DFT results

| compound | space group | case | method | remark | surface energy σ [J/m^2] |
|---|---|---|---|---|---|
| ilmenite AgSbO3 | R-3 | (0001) surface | DFT-r2SCAN | - | 0.29 |
| Sc2CS | R-3m | (10-14) surface | r2SCAN+rVV10 | - | 1.16 |
| TiNb2MoAs4(0 1 1) slab | Pm | - | DFT-r2SCAN | - | 1.42 |
| Zr3VPd4Pb4(3 1 1) slab | P-43m | - | DFT-r2SCAN | - | 1.44 |
| Sb | Imma | (010) surface | r2SCAN+D4 | - | 0.38 |
| Hg4Po3Te(1 1 1) slab | Pm | - | r2SCAN+rVV10 | - | 0.21 |
| Cd4TlBiAs4 | P2/m | (101) surface | DFT-r2SCAN | - | 0.36 |
| Rb3OI(3 1 0) slab | Pm-3m | - | DFT-r2SCAN | - | 0.23 |
| Sc2Mn3Ni | R-3m | (0001) surface | DFT-r2SCAN | - | 1.87 |
| BeB2O4(2 0 1) slab | Pna2_1 | - | DFT-r2SCAN | may be polar | 1.61 |
| Cs2ZnSiS4(1 1 0) slab | C2 | - | DFT-r2SCAN | - | 0.14 |
| SrCa3Pb2Sn2Po6Te2 | Fmmm | (100) surface | DFT-r2SCAN | may be polar | 0.27 |
| Y2HgS4 | I-4m2 | (103) surface | r2SCAN+rVV10 | - | 0.73 |
| Ti2CoPd5(1 0 0) slab | I4/mmm | - | DFT-r2SCAN | - | 2.09 |
| BaIn2Sn2Sb2 | R-3m | (01-18) surface | DFT-r2SCAN | perhaps lowered by a distortion | 0.50 |
| Ti4MnInGaAl | Pmmm | (021) surface | DFT-r2SCAN | - | 1.51 |
| Li3SrCuTe3 | R3m | (0001) surface | r2SCAN+rVV10 | - | 0.32 |
| ScMoFeRu3Ga2(1 0 0) slab | Cmme | - | DFT-PBEsol | - | 2.28 |
| B3AsP2(1 4 1) slab | Imm2 | - | r2SCAN+rVV10 | - | 2.15 |
| Ca4ScO4N(0 0 1) slab | I4/mmm | - | DFT-r2SCAN | - | 0.65 |
| Cs3Au3Bi2(1 0 1) slab | P2_1/m | - | DFT-r2SCAN | perhaps lowered by a distortion | 0.18 |
| FeCoSi(11-21) slab | P-62m | - | DFT-r2SCAN | - | 2.04 |
| BaIn2BiSb(2 1 0) slab | Pnma | - | r2SCAN+rVV10 | - | 0.62 |
| V2Fe2C3(2 0 -3) slab | C2/m | - | DFT-r2SCAN | - | 1.56 |